Calculated properties

- the 180° domain wall on (21-30) in wurtzite LiI, an IDB* with a kink every 2½ cells, whose step moves those kinks, at +3% biaxial strain across the polar axis: GGA-PBEsol (remark: not checked against measurements) wall energy 17.9 mJ/m², barrier for the whole wall to move one step 13.2 mJ/m², change in polarization across the wall 39.3 μC/cm²
- α-quartz SiO2, complex formed by Ga substituting for Si and P substituting for Si (Ga_{Si}–P_{Si}), charge -1, spin 1/2, about C1 symmetry, nucleus: Si with 4 O at 1.61 to 1.62 Å, 3.03 Å from the atom with the most spin: PBEsol on HSE06 geometries (remark: this charge is never the stable one; the isotropic part lacks core polarization) isotropic ²⁹Si hyperfine coupling a -0.18 MHz, axial ²⁹Si hyperfine coupling b (A∥ = a + 2b) -1.20 MHz
- non-crystalline In-Ga oxide of metal composition In:Ga = 3:1, O atom (bonded to 2 In and 1 Ga; 3.10 Å from the defect) at an O vacancy holding two H (charge 0; as two H on metals; the missing O was bonded to 1 In and 2 Ga; nearest metals Ga at 1.8 Å, In at 2.2 Å, Ga at 2.5 Å, Ga at 2.9 Å and Ga at 3.5 Å): r²SCAN (remark: not checked against measurements; a learned potential made the glass; with the core hole its sign may differ) initial-state O 1s binding-energy shift (relative to its element's mean in the defect-free film) -0.44 eV, initial-state O 1s binding-energy shift (relative to the same atom without the defect) -0.17 eV
- reaction Ru(acac)3* → Ru(acac)2* + acac* on Al-terminated RuAl(100), acac: acetylacetonate: RPBE//rev-vdW-DF2 (remark: this method puts whole depositions too far uphill) reaction energy (each species adsorbed separately) -3.95 eV
- one N atom on free-standing pristine hexagonal bilayer SiO2: r²SCAN+rVV10 (remark: barely checked against measurements; a lower state that displaces an atom of the sheet isn't counted) binding energy (at its deepest site, against the free atom, positive if bound) 0.26 eV, energy relative to ½ N2 (at its deepest site) 4.51 eV
- bare, unpassivated amorphous Al2O3, C atom (in CH3; bonded to 3 H, and to Al of the surface) of reacted AlMe3 (split into C2H6Al (on Al and O) and CH3 (on Al)), areal coverage of 0.90 per square nanometer: HSE06 ΔSCF on r²SCAN+rVV10 geometries (remark: not checked against measurements; one small patch, and a learned potential made the glass; other products may be lower) core-level C 1s binding-energy shift (relative to C bonded to 3 H and Al in gaseous AlMe3) -0.65 eV
- t-phase Hf0.5Zr0.5O2 (P42/nmc) with 18.8% La (cation-site basis) and 4.69% compensating O vacancies (O-site basis), relaxed lattice parameters and positions (zero stress), one Hf13Zr13La6O61 SQS, no configurational averaging: HSE (remark: not checked against measurements; the tetragonal cell is distorted, and is tetragonal only on average; nearer to cubic than to tetragonal) mean optical permittivity 4.45
- β-Si3N4(0001) covered with NH2 (6.0 nm⁻²) and NH (6.0 nm⁻²), band of the rock of CH3 bonded to N (mixed with the antisymmetric deformation of CH3 bonded to N; the highest in wavenumber of 3 such; 2 modes per cell) at the reacting site after the step N-H* + SiMe2(NMe2)2 → N-SiMe(NMe2)2* + CH4, in-plane cell area of 1.5 nm²: GGA-PBEsol (remark: such values missed their lab check in r2SCAN+rVV10; the product may have lower forms) harmonic wavenumber (intensity-weighted mean) 1260 cm-1
- amorphous In2O3, O atom (bonded to 3 In; 3.86 Å from the defect) at an O vacancy holding one H (charge +1; as H on metal; the missing O was bonded to 3 In; nearest metals In at 2.1 Å, In at 2.3 Å, In at 3.1 Å, In at 3.7 Å and In at 3.9 Å): HSE06 on r²SCAN geometries (remark: such values missed their lab check; a learned potential made the glass; includes a lasting rearrangement of the glass) quadrupole coupling C_Q of ¹⁷O 4.03 MHz
- CHF3 adsorbed on bare rutile TiO2(110), coverage 0.87 per nm², intact: r²SCAN+rVV10 net Bader charge on the adsorbate 0.00 e, vacuum level shift on adsorption -0.23 eV
- gas-phase dissociation ZnMe(NEtMe)⁻ → Zn(NEtMe)⁻ + CH3: ωB97M-V//ωB97X-D3(BJ) (remark: not checked against measurements; the ion is at best metastable) dissociation energy at 0 K 1.53 eV
- an adlayer of HCOO on Cu(111), 0.9 nm² cell: rev-vdW-DF2 work function (1.1 per nm²) 4.88 eV, mean Bader charge per adsorbate (1.1 per nm²) -0.63 e, work function (2.2 per nm²) 4.78 eV, mean Bader charge per adsorbate (2.2 per nm²) -0.62 e, work function (3.3 per nm²) 4.72 eV, mean Bader charge per adsorbate (3.3 per nm²) -0.62 e
- the reaction C2H6* → 2 CH3* on Si-terminated MnP-type RhSi(011) (axes b < a < c): rev-vdW-DF2 (remark: this method missed its lab check) activation barrier from the adsorbed reactant 2.26 eV, energy of the transition state relative to the gas-phase reactant 1.99 eV
- wurtzite AlN co-doped with Ga (12.5% of cation sites) and Y (12.5% of cation sites), unstressed single-domain crystal, disorder represented by a single Al36Ga6Y6N48 quasirandom cell: HSE (remark: not checked against measurements) elastic constant C11 329 GPa, elastic constant C12 137 GPa, elastic constant C13 119 GPa, elastic constant C33 303 GPa, elastic constant C44 97 GPa
- cyclo[CH(SiCl3)CHCHCHCH] adsorbed on Si-terminated NbSi2(10-12): optB88-vdW//rev-vdW-DF2 (remark: the same calculation in rev-vdW-DF2 missed its lab check on binding energies) harmonic free energy of adsorption at 10 Pa (200 °C) 0.13 eV, harmonic free energy of adsorption at 10 Pa (300 °C) 0.44 eV, harmonic free energy of adsorption at 10 Pa (400 °C) 0.74 eV
- OH-terminated a-InGaZnO4 (rearranged) after substitution of Cl for 5.2 OH per nm², surface area of 1.16 nm² per cell: r²SCAN+rVV10 (remark: a rebuilt layer, which a real surface needn't reach; one patch of a glass that a learned potential made) number of broken back bonds in the cell 4